DFT results

Within r²SCAN+rVV10, a surface Hf atom (bonded to 4 O, and to C and F of the adsorbate; 0.8 Å below the adsorbate-free surface's top heavy atom) beside intact adsorbed hexafluorobutadiene on clean monoclinic HfO2(001) surface (areal coverage of 0.95 per square nanometer) (remark: the surface is metastable, as it has a lower form; at best metastable, as a reacted form is lower; a bond of the surface opens) is found to have a distance from Hf to its nearest bonded O neighbour of 1.92 Å, a longest Hf-O bond distance of 2.21 Å, a surface–adsorbate Hf–C bond length of 2.36 Å and a surface–adsorbate Hf–F bond length of 2.43 Å.